Formula & System & Theory & Remark & Additional s electron count in the atom's sphere compared with its defect-free value \\
\hline
In-Zn-O in the amorphous phase (In:Zn at. ratio 1:5) & Zn atom (with a share of the trapped electrons; neighbours O at 2.00, 2.03 and 2.06 Å; nearest metal Zn at 2.53 Å; 1.88 Å from the defect) at an O vacancy holding one H (charge -1; as H on metal; the missing O was bonded to 4 Zn; nearest metals Zn at 1.7 Å, Zn at 1.8 Å, Zn at 1.9 Å, Zn at 2.1 Å and Zn at 3.2 Å) & r²SCAN & a learned potential made the glass; it may ionize in a larger cell; metals trap two of the electrons, and in HSE06 such forms are almost never as stable as charge +1 & 0.08 \\
Ga-Zn-O in the amorphous phase (Ga:Zn at. ratio 1:1) & Ga atom (with a share of the trapped electrons; neighbours O at 1.90, 1.91 and 2.09 Å; nearest metal Zn at 2.52 Å; 1.62 Å from the defect) at an O vacancy (charge 0; the missing O was bonded to 2 Ga and 1 Zn; nearest metals Zn at 1.5 Å, Ga at 1.6 Å, Ga at 2.5 Å, Zn at 3.0 Å and Ga at 3.3 Å) & r²SCAN & a learned potential made the glass & 0.13 \\
amorphous In-Ga-Zn-O (In:Ga:Zn = 3:1:1) & In atom (with a share of the trapped electrons; neighbours O at 2.12, 2.16, 2.31 and 2.39 Å; nearest metal Zn at 3.13 Å; 1.86 Å from the defect) at an O vacancy (charge 0; the missing O was bonded to 4 In; nearest metals In at 1.9 Å, In at 2.3 Å, In at 2.6 Å, In at 2.6 Å and In at 2.8 Å) & r²SCAN & a learned potential made the glass; it may ionize in a larger cell & 0.15 \\
amorphous In-Ga-Zn oxide (In:Ga:Zn = 3:2:1) & Ga atom (with a share of the trapped electrons; neighbours O at 1.84, 1.91 and 1.96 Å; nearest metal Ga at 2.54 Å; 3.81 Å from the defect) at an O vacancy holding one H (charge -1; as H on metal; the missing O was bonded to 2 In and 2 Ga; nearest metals Ga at 1.7 Å, Ga at 1.9 Å, In at 2.9 Å, In at 3.4 Å and In at 3.4 Å) & r²SCAN & a learned potential made the glass; it may ionize in a larger cell; metals trap two of the electrons, and in HSE06 such forms are almost never as stable as charge +1; includes a lasting rearrangement of the glass & 0.09 \\
amorphous In-Ga-Zn-O (In:Ga:Zn = 1:2:1) & In atom (with a share of the trapped electrons; neighbours O at 2.13, 2.19, 2.23, 2.30 and 2.47 Å; nearest metal Zn at 2.66 Å; 2.08 Å from the defect) at an O vacancy (charge 0; the missing O was bonded to 2 In, 1 Ga and 1 Zn; nearest metals Zn at 1.7 Å, In at 2.1 Å, In at 2.1 Å, Ga at 2.5 Å and In at 3.3 Å) & r²SCAN & a learned potential made the glass & 0.11 \\
Ga-Zn-O in the amorphous phase (Ga:Zn at. ratio 1:2) & Zn atom (with a share of the trapped electrons; neighbours O at 2.05, 2.07 and 2.12 Å; nearest metal Zn at 2.38 Å; 1.41 Å from the defect) at an O vacancy with one H 4.0 Å away (charge -1; as H on metal; the missing O was bonded to 1 Ga and 2 Zn; the metals nearest to the vacant site are Zn at 1.4 Å, Zn at 1.7 Å, Ga at 2.1 Å, Ga at 3.1 Å and Zn at 3.2 Å) & r²SCAN & a learned potential made the glass; metals trap two of the electrons, and in HSE06 such forms are almost never as stable as charge +1 & 0.08 \\
In-Zn-O in the amorphous phase (In:Zn at. ratio 1:3) & In atom (with a share of the trapped electrons; neighbours O at 2.15, 2.18, 2.33 and 2.50 Å; H at 2.40 Å; nearest metal Zn at 2.94 Å; 1.75 Å from the defect) at an O vacancy holding one H (charge -1; as H on metal; the missing O was bonded to 1 In and 3 Zn; nearest metals In at 1.7 Å, Zn at 1.9 Å, Zn at 2.0 Å, Zn at 2.2 Å and Zn at 3.1 Å) & r²SCAN & a learned potential made the glass; it may ionize in a larger cell; metals trap two of the electrons, and in HSE06 such forms are almost never as stable as charge +1 & 0.12 \\
Ga-Zn-O in the amorphous phase (Ga:Zn at. ratio 2:1) & Ga atom (with a share of the trapped electrons; neighbours O at 1.85, 1.88 and 1.90 Å; nearest metal Zn at 2.49 Å; 4.39 Å from the defect) at interstitial H (charge -1; as a hydroxyl; nearest metals Ga at 2.3 Å, Zn at 2.4 Å, Ga at 2.5 Å, Ga at 2.5 Å and Zn at 2.7 Å) & r²SCAN & a learned potential made the glass; metals trap two of the electrons; includes a lasting rearrangement of the glass & 0.07 \\